Computed values

Task: estimate the r2SCAN result for BaPd2Au3 in P6/mmm.
Answer: N(E_F) including spin-orbit coupling 0.27 per eV per atom

Task: estimate the r2SCAN result for V5WSi2 in P-4m2.
Answer: N(E_F) including spin-orbit coupling 1.14 per eV per atom and cohesive energy with SOC 5.48 eV atom⁻¹

Task: estimate the r2SCAN result for IrGaGe in F-43m.
Answer: N(E_F) including spin-orbit coupling 0.55 per eV per atom

Task: estimate the r2SCAN result for La2Rh2AuSi3 in Amm2.
Answer: N(E_F) including spin-orbit coupling 0.51 per eV per atom